Calculated properties

At the DFT-r2SCAN level, the (210) surface plane of Hg2Nb2O7 (space group Fd-3m) shows a surface energy of 1.0 J/m². At the DFT-r2SCAN level, the (02-21) surface plane of PbZrO3 (space group R3c) shows a surface energy of 1.1 J/m². At the DFT-r2SCAN level, the (11-1) surface of Cu2HfO3 (space group Cm) (remark: may be polar) shows a surface energy of 1.0 J/m². At the DFT-r2SCAN level, the (110) surface plane of Ti8Ta17W7 (space group Fm-3m) shows a surface energy of 2.5 J/m². At the DFT-r2SCAN level, the (100) surface plane of SrRhGe3 (space group I4mm) shows a surface energy of 0.9 J/m². According to DFT-r2SCAN, the (010) surface plane of HfMo7 (space group C2/m) has a surface energy of 2.9 J/m². According to DFT-r2SCAN, the (310) surface plane of YTaO4 (space group I4_1/amd) has a surface energy of 0.8 J/m². According to DFT-r2SCAN, the (131) surface plane of GdNi4Al (space group Cmmm) has a surface energy of 1.9 J/m². According to DFT-r2SCAN, the (152) surface plane of Li2Mg2Nb5Ir5Zn4Ga2 (space group Imm2) (remark: may be polar) has a surface energy of 2.0 J/m². According to DFT-r2SCAN, the (110) surface plane of Ru3Nb5O16 (space group P-42_1m) has a surface energy of 1.2 J/m². At the DFT-r2SCAN level, the (-111) surface plane of Li18Cd11In2Sn9S39 (space group P1) shows a surface energy of 0.3 J/m². According to DFT-r2SCAN, the (10-10) surface plane of Na2Ca11Mg21Ga2O36 (space group P3m1) (remark: may be polar) has a surface energy of 2.1 J/m².